Simulation summary

SiAs₄Se₈ (space group F-43m)
functional: r2SCAN+rVV10
compression modulus: 41 GPa